Computed values

[harmonic transition-state theory on r2SCAN+rVV10//rev-vdW-DF2] reaction CHCHCH* → C2H2* + CH* on Si-terminated IrSi(011) (axes b < a < c) (remark: the same calculation in rev-vdW-DF2 missed its lab check on barriers): base-10 logarithm of the forward reaction rate constant in s⁻¹ at 200 °C = -6.9, base-10 logarithm of the forward reaction rate constant in s⁻¹ at 300 °C = -3.5, base-10 logarithm of the forward reaction rate constant in s⁻¹ at 400 °C = -1.0, log10 of the backward rate constant in site⁻¹ s⁻¹ at 300 °C and unit coverages = 6.8
[PBEsol ΔSCF on r2SCAN+rVV10 geometries] Mo(110)-(2×1)-O (θ = 1/2, 3-fold hollow sites), C atom (in C6H13S; bonded to 2 H, C and S) of reacted HexSH (split into C6H13S (on Mo) and H (on Mo)), adsorption density 0.89 nm⁻² (remark: its lab check passed, but had no case like this; other products may be lower): C 1s core-level binding energy relative to EF (calibrated against one experimental peak) = 284.61 eV
[r2SCAN ΔSCF on HSE06 geometries] amorphous Al2O3 on the (001) surface of bixbyite In2O3, O atom (bonded to 4 Al at 1.78 to 2.11 Å; 5.4 Å into the amorphous Al2O3 from the interface) in a stack (remark: atoms' shifts narrowly missed their lab check; one small model of the interface; includes this model's interface dipole): core-level O 1s binding-energy shift (relative to the mean line inside the bixbyite In2O3) = 0.95 eV
[r2SCAN+rVV10] zincblende Ga0.75Sc0.25N with 50% Al cation substitution, fully relaxed, single Al24Sc12Ga12N48 SQS: effective coordination number of Al = 4.0, average bond length of Al = 1.905 angstrom, effective coordination number of Sc = 4.0, average bond length of Sc = 2.067 angstrom, effective coordination number of Ga = 4.0, average bond length of Ga = 1.961 angstrom
[RPBE//r2SCAN+rVV10] OH-covered a-SiO2 with 4.1 OH nm⁻², reaction OH* + aniline → NHPh* + H2O (surface group's replacement), A = 1.45 nm² per surface cell (remark: not checked against measurements; a higher saddle may lie on the way; one patch of a glass that a learned potential made): energy barrier measured from the adsorbed state = 1.45 eV, relative energy of the transition state (zero = separated reactants) = 1.60 eV, reverse barrier height with respect to the products in their adsorbed state = 1.03 eV, overall reaction barrier, maximum energy rise from any state to a subsequent state, including product desorption = 1.60 eV
[CCSD(T)//ωB97X-D3(BJ)] the gas-phase protolysis Ga(CH3)3 + HI → Ga(CH3)2I + CH4 (remark: the same calculation in ωB97M-V missed its lab check on activation energies; its basis overbinds saddles with such heavy atoms, so the barrier is probably too low): Δ‡H at 298 K (singlet PES, referenced to separated reactants) = 14.2 kJ/mol
[r2SCAN+rVV10] hydrogenated amorphous silicon carbon nitride (SiCN:H) with 39 at.% H (model composition Si36N22C28H54), reaction Si-N + NH3 → Si-NH2 + H-N of one molecule with one Si-N bond, cleavage of one 1.77 Å bond selected for a low-lying TS, attacked Si coordinated to 3 N and 1 C, departing N to 3 Si at 118° and 122° relative to the cleaved bond (remark: the glass is a bond-switching model; rough, as the saddle's unstable mode wasn't resolved): zero-point energy (ZPE) contribution to the transition state energy, referenced to the isolated molecule and the empty glass = 0.12 eV
[rev-vdW-DF2] incoming O atom adsorbed on Rh(111) with 3.0 CH2CHCH2 per nm² already on the surface, in-plane cell area 1.01 nm²: d(O_ads–Rh_surf), shortest = 2.00 angstrom
[r2SCAN] ferroelectric LiNbO3 (R3c), interstitial Cu: closest copper–oxygen distance, charge state +5 = 1.87 angstrom, closest copper–oxygen distance, charge state 0 = 1.94 angstrom
[r2SCAN+rVV10] Si0.5Ge0.5(100)-(2×1):H with one H per dimer atom, C atom (in C9H24HfN3; bonded to 3 H and N; one of 3 alike) of the adsorbed product of the step Si-H* + Hf(NEtMe)4 → Si-Hf(NEtMe)3* + HNEtMe, adsorption density 0.82 nm⁻² (remark: one random arrangement of the alloy; the product may have lower forms): C-H bond distance = 1.10 angstrom, C-N bond distance = 1.45 angstrom, Δz above the uppermost heavy atom of the adsorbate-free surface = 2.1 angstrom
[r2SCAN] amorphous InGaZnO_x (In/Ga/Zn molar ratio 2/1/3), Ga atom (bonded to 4 O; 3.70 Å from the defect) at interstitial H (charge +1; as a hydroxyl; nearest metals Zn at 2.3 Å, Zn at 2.4 Å, Ga at 2.5 Å, In at 2.9 Å and In at 2.9 Å) (remark: not checked against measurements; a learned potential made the glass; without the cell's charged background, about 0.2 eV higher per unit of positive charge; with the core hole its sign may differ): initial-state Ga 1s core-level binding energy shift relative to the Ga average in the defect-free film = -0.23 eV, initial-state Ga 1s core-level binding energy shift relative to the same atom in the defect-free structure = -0.14 eV
[ωB97X-D3(BJ)] gaseous TaO(OMe)3⁺, doublet, cation of: trimethoxooxotantalum: minimum Hirshfeld spin population on a single methoxide ligand = 0.01, maximum Hirshfeld spin population on a single methoxide ligand = 0.06
[ωB97M-V/SMD//B3LYP-D4 with 12 explicit outer waters] the aqueous equilibrium [MoF4(H2O)2] + F⁻ ⇌ [MoF5(H2O)]⁻ + H2O (remark: this method missed its lab check; the method's mean absolute error on like measurements is 1.8 log units): log10 of the stability constant at 25 °C = 1.1, standard Gibbs energy of reaction (ΔrG°) at 25 °C = -6.3 kJ/mol
[r2SCAN+rVV10] AlN(0001) with 3/4 ML NH2 and 1/4 ML NH3 on the top-layer Al atoms, reaction NH2* + butanal → N=C4H8* + H2O, A = 1.00 nm² per cell (remark: other bonds change too; the polar slab has an unscreened field): product-state length of the newly formed C–N bond = 1.26 angstrom, product-state length of the newly formed H–N bond = 1.01 angstrom
[B2GP-PLYP-D3(BJ)//ωB97X-D3(BJ)] the gas-phase dissociative ionization e⁻ + iPr-fmd → (CH3)2CHNCHN⁺ (rearranged) + iPr + 2 e⁻, parent molecule: the neutral radical of the N,N'-diisopropylformamidinato ligand (remark: not checked against measurements): 0 K thermochemical threshold energy = 9.43 eV
[LAK on r2SCAN geometries] amorphous Ga2O3, Ga atom (bonded to 5 O; 3.21 Å from the defect) at interstitial H (charge -1; as a hydroxyl; nearest metals Ga at 2.4 Å, Ga at 2.5 Å, Ga at 2.5 Å, Ga at 2.6 Å and Ga at 2.9 Å) (remark: such values missed their lab check; a learned potential made the glass; metals trap two of the electrons, and in HSE06 such forms are almost never as stable as charge +1): gallium-71 quadrupolar coupling C_Q = -7.6 MHz
[DD-PBE0 on HSE06 geometries] monoclinic hafnium dioxide, Fe_i, charge +1, spin 3/2, about Ci symmetry, nucleus: O with 1 Fe at 2.01 Å and 3 Hf at 2.09 to 2.18 Å, 2.01 Å from the atom with the most spin, mean of 2 alike: ¹⁷O hyperfine coupling (Axx + Ayy + Azz)/3 = -9.81 MHz, ¹⁷O dipolar hyperfine coupling T (A∥ = a_iso + 2T) = -1.92 MHz, net spin within the atom's Voronoi cell = 0.045 electrons
[ωB97X-D3(BJ)] gaseous RuEt(CO)2⁻, singlet, anion of: dicarbonyl(ethyl)ruthenium: Hirshfeld partial charge on ruthenium = 0.01 e, Hirshfeld partial charge on the ethyl (Et) ligand = -0.33 e, minimum Hirshfeld fragment charge of one carbonyl ligand = -0.36 e, maximum Hirshfeld ligand charge q_max(CO) = -0.31 e
[RPBE ΔSCF on r2SCAN+rVV10 geometries] uncovered (0001) face of cobalt, surface Co atom (bonded to 9 Co, and to O of the adsorbate; 0.2 Å above the adsorbate-free surface's top heavy atom) beside intact adsorbed EtOH, adsorption density 1.19 nm⁻² (remark: about the mean of a spin-split line): Co 2p3/2 core-level shift with respect to the substrate line = -0.15 eV
[HSE06 on r2SCAN geometries] hexagonal gallium(III) nitride (P6_3mc), Be replacing Ga at the I1 fault, (0001) plane,, net charge -1 e (remark: not checked against measurements): dopant segregation energy at the site closest to the fault plane, taken from the side of the polar fault with the lower dopant energy, negative values meaning segregation is favored = 0.086 eV, minimum segregation energy over sites near the planar fault, for the side of the polar fault on which the defect has the lower energy, negative if bound to the fault = -0.003 eV
[r2SCAN] Al (Fm-3m), free-standing 0.8 nm thick (100) film, 4 atomic layers, 300 K, current along [001] (remark: not checked against measurements): conductance per unit width in the ballistic limit = 16.1 G₀/nm, G_ballistic/A = 1.56 ×10¹⁵ S/m², conductance per unit cross section relative to bulk in the ballistic limit = 1.06, conductivity normalised by its bulk value at the same constant τ = 1.01
[rev-vdW-DF2//r2SCAN+rVV10] amorphous Al2O3 film surface with an areal OH density of 7.2/nm², reaction [C5H7O2]* + Mo(cht)(CO)3 → [C5H7O2]Mo(cht)(CO)2* + CO (Mo(cht)(CO)3 = tricarbonyl(cycloheptatriene)molybdenum) at a full inhibitor layer of acetylacetone (enol) (bound by Hacac + OH* → C5H7O2* + H2O; 3.6 per nm²), less one molecule per cell,, A = 1.11 nm² per cell (remark: not checked against measurements; a lower path may exist; one patch of a glass that a learned potential made; the slab has a lower form; the top may be a constrained point on the way into the layer): ΔETS (vs. separated reactants) = 2.19 eV
[r2SCAN+rVV10//rev-vdW-DF2] solid Ga(C12H22N3)H2 (C12H22N3 has SMILES CN(C)Cc1ccc(CNC(C)(C)C)[n-]1), molecular crystal, SG C2/c, 4 f.u./primitive cell, hypothetical packing modeled on the Al analog (remark: the same calculation in rev-vdW-DF2 missed its lab check on differences between like compounds): static sublimation energy without vibrational contributions = 125.0 kJ/mol, estimated sublimation enthalpy ΔH_sub at 298 K (static ΔE_sub − 2RT) = 120.0 kJ/mol
[a mean-field microkinetic model on rev-vdW-DF2 (worse than guessing on published processes)] thermal atomic layer deposition of CoSi2 on the silicon-terminated (111) surface of CoSi2 from Co(TMEDA)Cl2 followed by SiH2Cl2, doses: 10 Pa for 2 s then 100 Pa for 10 s, with 5 s purges, tmeda: tetramethylethylenediamine (remark: this model missed its lab check; growth from the precursor alone may be false; the precursor already loosens a ligand as it lands; the model has no sink for the precursor's carbon, so any that stays limits growth; some by-products' volatility is assumed; saturation is unsure, as dense layers rebuild the surface; no growth of CoSi2; that may be false, as this functional puts deposition too far uphill): net Co gain per ALD cycle at a substrate temperature of 100 °C = 0.00 atoms/nm², net Si gain per ALD cycle at a substrate temperature of 100 °C = 0.00 atoms/nm², net Co gain per ALD cycle at a substrate temperature of 200 °C = 0.043 atoms/nm², net Si gain per ALD cycle at a substrate temperature of 200 °C = 0.043 atoms/nm²
[HSE06 on r2SCAN+rVV10 geometries] antipolar orthorhombic (Pbca) Hf0.5Zr0.5O2 with Si on 6.25% of the cation sites, clamped to the polar phase's (111) plane at 0% biaxial strain, in its own lowest orientation, one quasi-random Hf15Zr15Si2O64 cell (remark: not checked against measurements): computed band-gap energy (counting any defect levels) = 5.27 eV
[PBEsol + defect scattering theory] Al3Y (P63/mmc), interstitial C (remark: not checked against measurements): direction-averaged residual resistivity per atomic percent in the dilute limit = 29.1 μΩ cm per at.%
[RPBE//r2SCAN+rVV10] (10-14) surface of CoCl2, reaction Co* + Cl* + Hhfac(g) → Co(hfac)* + HCl(g) at a top Co atom (originally bonded to 5 Cl), surface area of 1.49 nm² per cell (remark: not checked against measurements): ΔE of ligand uptake = 1.07 eV
[optB88-vdW//rev-vdW-DF2] surface reaction CH3CH2CHC_ads → CH3CHCHC_ads + H_ads on single-crystal W(110) (remark: the same calculation in rev-vdW-DF2 missed its lab check): transition-state energy relative to the adsorbed reactant = 0.39 eV
[B2GP-PLYP-D3(BJ)//ωB97X-D3(BJ)] gas-phase dissociative electron attachment e⁻ + ZnH(tBu) → ZnH + tBu⁻ (remark: not checked against measurements): 0 K thermochemical threshold energy = 2.67 eV
[r2SCAN+rVV10] pristine (110) facet of AlAs, reaction SiH4(g) → SiH3* + H* (dissociative adsorption; SiH3 goes to the As atom and H to the Al atom) at two bonded surface atoms (bare Al and bare As), in-plane supercell area of 1.36 nm²: change in the cell's outward dipole (with the products adsorbed, from the surface before the step) = 0.04 e Å
[r2SCAN] amorphous InGaZnO4, O atom (bonded to 1 In and 2 Ga; to 1 In and 3 Ga without the defect; 2.52 Å from the defect) at an O vacancy (charge +2; the missing O was bonded to 2 In and 1 Ga; nearest metals Ga at 2.4 Å, In at 2.5 Å, In at 2.5 Å, Ga at 3.0 Å and Zn at 3.1 Å) (remark: not checked against measurements; a learned potential made the glass; without the cell's charged background, about 0.2 eV higher per unit of positive charge; with the core hole its sign may differ): initial-state O 1s core-level binding energy shift relative to the O average in the defect-free film = 0.79 eV, initial-state O 1s core-level binding energy shift relative to the same atom in the defect-free structure = 0.34 eV
[r2SCAN] amorphous InGaZnO_x (In/Ga/Zn molar ratio 4/2/3), In atom (with a share of the trapped electrons; neighbours O at 2.10, 2.18, 2.21 and 2.22 Å; nearest metal Ga at 2.91 Å; 4.66 Å from the defect) at interstitial H (charge -1; as a hydroxyl; nearest metals Ga at 2.4 Å, Zn at 2.5 Å, Ga at 2.8 Å, Ga at 2.9 Å and In at 3.0 Å) (remark: a learned potential made the glass; it may ionize in a larger cell; metals trap two of the electrons, and in HSE06 such forms are almost never as stable as charge +1; includes a lasting rearrangement of the glass): increase in s-electron count within the atomic sphere relative to the same atom without the defect = 0.09